Formula; Space group; System; Theory; μ_spin(q = +1) [μ_B]; μ_spin(q = 0) [μ_B]; μ_spin(q = -2) [μ_B]
HfO2; Pca21; F on O's site next to Y on Hf's site; HSE06; 1; 0; 0